First-principles data

| crystal | system | theory | remark | relative enthalpy ΔH at 298 K (isolated reactants taken as zero) [kJ/mol] |
|---|---|---|---|---|
| reactant complex of the gas-phase reaction HfCp2Cl2 + cyclo[OSiH2OSiH2] → Hf(OSiH2OSiH2Cl)Cp2Cl | singlet; second reactant: a molecular model of a siloxane ring of two Si; surface modeled: silica | r2SCAN-D4//ωB97X-D3(BJ) | not checked against measurements | -43.3 |
| encounter complex of CuCl and SiH₂Cl₂ en route to the oxidative-addition product CuH(SiHCl₂)Cl in the gas phase | calculated as a singlet | ωB97M-V//ωB97X-D3(BJ) | not checked against measurements | -80.0 |
| encounter complex of IrCl(CO)₃ and NH₃ en route to the oxidative-addition product IrH(NH₂)Cl(CO)₃ in the gas phase | calculated as a singlet | ωB97M-V//ωB97X-D3(BJ) | not checked against measurements | -19.8 |
| product complex (PC) of SiCl₃(CH₂CH₂CH₃)(g) + Si(O)(OSiH₃)₃(g) → SiCl₃(CHCH₂CH₃)(g) + Si(OH)(OSiH₃)₃(g) | doublet; second reactant: a molecular model of a non-bridging oxygen, which is an Si-O radical; surface modeled: silica | PW6B95-D3(BJ)//ωB97X-D3(BJ) | not checked against measurements | -129.6 |
| the product complex of the gas-phase protolysis Ru(EtCp)2 + CH3OH → Ru(CH3O)(EtCp) + EtCpH | singlet; EtCpH: 1-ethylcyclopentadiene | r2SCAN-D4//ωB97X-D3(BJ) | not checked against measurements | 94.6 |
| pre-reaction complex of the gas-phase addition WO₂Cl₂ + CH₃OH → WO(CH₃O)(OH)Cl₂ | calculated as a singlet | ωB97M-V//ωB97X-D3(BJ) | not checked against measurements | -53.7 |
| intermediate of the gas-phase ligand exchange Pt(acac)2 + SiH2Cl2 → Pt(acac)Cl + SiH2ClOC(CH3)(CHC(CH3)(O)) | singlet, with both the old and the new bonds; acac: acetylacetonate | ωB97M-V//ωB97X-D3(BJ) | not checked against measurements | 35.3 |
| TaF₅···(CH₃)₂NNH₂ reactant complex on the gas-phase protonolysis pathway to Ta(CH₃N(CH₃)NH)F₄ + HF | calculated as a singlet | PW6B95-D3(BJ)//ωB97X-D3(BJ) | not checked against measurements | -136.0 |
| reactant complex of the gas-phase oxidative addition Rh(acac) + SiH2Cl2 → RhH(SiHCl2)(acac) | triplet; acac: acetylacetonate | PW6B95-D3(BJ)//ωB97X-D3(BJ) | not checked against measurements; a ground state's spin is unsure | -85.0 |
| reactant complex of the gas-phase oxidative addition RhCp + HI → RhHCpI | multiplicity = 3 | PBE0-D3(BJ)//ωB97X-D3(BJ) | not checked against measurements | -84.1 |
| product complex of the gas-phase ligand exchange Ir(EtCp)(cod) + Al(CH3)3 → Ir(CH3)(cod) + Al(EtCp)(CH3)2 | singlet; cod: 1,5-cyclooctadiene | PW6B95-D3(BJ)//ωB97X-D3(BJ) | not checked against measurements | 7.1 |
| reactant complex for Al(CH₃)₃ + SiH(OSiH₃)₃ → Al(Si(OSiH₃)₃)(CH₃)₂ + CH₄ in the gas phase | singlet; second reactant: a molecular model of a hydride; surface modeled: silica | r2SCAN-D4//ωB97X-D3(BJ) | not checked against measurements | -57.2 |